| Crystal | Space group | System | Method | Remark | Result |
|---|---|---|---|---|---|
| pyrite-type ruthenium disulfide | #205 | +1.5% biaxial strain in the (001) plane, other dimensions held | r2SCAN | - | energy relative to the unstrained structure 9.237 meV/atom; mean biaxial stress (tension positive) 6.679 GPa |
| Sb8Se6Te5S | - | sheet, +2% biaxial strain in its plane | PET-MAD-S 1.6 (machine-learned potential) | - | energy relative to the unstrained structure 2.741 meV/atom; average in-plane stress (tensile positive) 0.905 N/m |
| TiWO5 | #38 | +3% biaxial strain in the (010) plane | MACE-MPA-0 (machine-learned potential) | - | energy relative to the unstrained structure 28.64 meV/atom; mean biaxial stress (tension positive) 10.75 GPa |
| WMoSe3Te | - | sheet, +0.75% uniaxial strain along a shortest lattice vector | Stillinger-Weber (force field) | - | energy relative to the unstrained structure 0.600 meV/atom; 2D uniaxial stress σ (positive in tension) 0.784 N/m |
| bismuth chloride | - | sheet, +1.6% uniaxial strain in its plane, at right angles to a shortest lattice vector, other dimensions held | LDA | - | energy relative to the unstrained structure 0.370 meV/atom; 2D uniaxial stress σ (positive in tension) 0.141 N/m |
| SrHfCO | R3m | -0.8% biaxial strain in the (0001) plane | PET-OMat-S (machine-learned potential) | - | energy relative to the unstrained structure 1.721 meV/atom; mean biaxial stress (tension positive) -2.404 GPa |
| BaB2S4 | Cc | -1.2% biaxial strain in the (100) plane | MACE-MPA-0 (machine-learned potential) | - | energy relative to the unstrained structure 1.314 meV/atom; mean biaxial stress (tension positive) -0.795 GPa |
| Hf3Mo3Sn2 | #155 | -1.2% biaxial strain in the (11-20) plane | SevenNet-l3i5 (machine-learned potential) | - | energy relative to the unstrained structure 3.418 meV/atom; mean biaxial stress (tension positive) -2.454 GPa |
| InGaSe2 | R3m | +3% biaxial strain in the (0001) plane | PBE+D3(BJ) | - | energy relative to the unstrained structure 11.76 meV/atom; mean biaxial stress (tension positive) 2.279 GPa |
| In2Al3N5 | #166 | +2.4% biaxial strain in the (0001) plane | PET-OMAD-S (machine-learned potential) | - | energy relative to the unstrained structure 19.18 meV/atom; mean biaxial stress (tension positive) 12.19 GPa |
| thallium(I) carbonate | #12 | +4.5% biaxial strain in the (010) plane | r2SCAN | - | energy relative to the unstrained structure 7.582 meV/atom; mean biaxial stress (tension positive) 1.603 GPa |
| TaCl2I2 | #71 | +2.25% shear strain between [010] and [100] | r2SCAN+D3(BJ) | - | energy relative to the unstrained structure 0.379 meV/atom; τ_shear 0.169 GPa |
| C | Fmmm | +3% shear strain between [010] and [001] | GFN1-xTB (tight binding) | - | energy relative to the unstrained structure -0.016 meV/atom; τ_shear -0.018 GPa |
| Zr2SnPtSe8 | - | sheet, -1.6% uniaxial strain along a shortest lattice vector | LDA | - | energy relative to the unstrained structure 1.593 meV/atom; 2D uniaxial stress σ (positive in tension) -0.733 N/m |
| Y2PtPdBi2 | #160 | +1.12% shear strain between [11-20] and [1-100] | PBEsol | - | energy relative to the unstrained structure 0.332 meV/atom; τ_shear 0.497 GPa |
| corundum vanadium(III) oxide | #167 | -0.75% biaxial strain in the (0001) plane | SevenNet-0 (machine-learned potential) | doubtful: it relaxed to a cell whose proportions differ from the given one's by over 8% | energy relative to the unstrained structure 0.762 meV/atom; mean biaxial stress (tension positive) -1.467 GPa |
| TaW3S8 | Cm | +2% biaxial strain in the (100) plane, other dimensions held | PBE+D3(BJ) | - | energy relative to the unstrained structure 11.57 meV/atom; mean biaxial stress (tension positive) 5.356 GPa |
| CuPt-ordered InGaAs2 | #160 | +2.4% biaxial strain in the (0001) plane | PBE | - | energy relative to the unstrained structure 10.18 meV/atom; mean biaxial stress (tension positive) 2.506 GPa |
| hcp Fe | P63/mmc | +1.5% uniaxial strain along [11-20] | EAM (force field) | - | energy relative to the unstrained structure 0.474 meV/atom; uniaxial tensile stress (negative in compression) 0.616 GPa |
| CoNiCu2 | P4mm | -1.2% biaxial strain in the (001) plane | EAM (force field) | - | energy relative to the unstrained structure 1.848 meV/atom; mean biaxial stress (tension positive) -2.207 GPa |
| WTi2VO8 | #12 | +0.5% biaxial strain in the (010) plane | PET-OMat-S (machine-learned potential) | - | energy relative to the unstrained structure 0.542 meV/atom; mean biaxial stress (tension positive) 1.463 GPa |
| Pb2Cd2SnTe5 | R3m | +1.5% biaxial strain in the (0001) plane | PET-OMat-S (machine-learned potential) | - | energy relative to the unstrained structure 2.331 meV/atom; mean biaxial stress (tension positive) 0.774 GPa |
| Sn2SiGe3 | #8 | +1% uniaxial strain along [010] | PET-OMAD-S (machine-learned potential) | - | energy relative to the unstrained structure 0.562 meV/atom; uniaxial tensile stress (negative in compression) 0.694 GPa |
| YSc4InN6 | Cm | +2% biaxial strain in the (100) plane, other dimensions held | PBEsol | - | energy relative to the unstrained structure 12.59 meV/atom; mean biaxial stress (tension positive) 8.212 GPa |
| BiSbS3 | - | sheet, +1.6% biaxial strain in its plane | LDA | - | energy relative to the unstrained structure 3.878 meV/atom; average in-plane stress (tensile positive) 1.544 N/m |
| rocksalt lanthanum nitride | - | -2.4% uniaxial strain along [001] | PBEsol | - | energy relative to the unstrained structure 5.993 meV/atom; uniaxial tensile stress (negative in compression) -4.767 GPa |
| LiAsCr4O8 | I-4m2 | +1% biaxial strain in the (001) plane, other dimensions held | PET-OMat-S (machine-learned potential) | doubtful | energy relative to the unstrained structure 2.127 meV/atom; mean biaxial stress (tension positive) 2.971 GPa |
| antimony triselenide | #62 | -1.5% uniaxial strain along [001] | PET-OMat-S+D3(BJ) (machine-learned potential) | - | energy relative to the unstrained structure 0.812 meV/atom; uniaxial tensile stress (negative in compression) -0.671 GPa |
| zinc germanium nitride | #156 | +2.25% biaxial strain in the (0001) plane | PBEsol | - | energy relative to the unstrained structure 12.01 meV/atom; mean biaxial stress (tension positive) 7.317 GPa |
| TiNbO4 | #29 | -3.6% biaxial strain in the (100) plane, other dimensions held | MACE-MPA-0 (machine-learned potential) | - | energy relative to the unstrained structure 36.95 meV/atom; mean biaxial stress (tension positive) -14.49 GPa |
| fluorite-type lead(II) fluoride | - | +3% biaxial strain in the (111) plane | BLYP | - | energy relative to the unstrained structure 7.618 meV/atom; mean biaxial stress (tension positive) 2.421 GPa |
| SnGe2SiO8 | #10 | +0.5% biaxial strain in the (001) plane | rigid-ion Morse (force field) | - | energy relative to the unstrained structure 0.670 meV/atom; mean biaxial stress (tension positive) 2.203 GPa |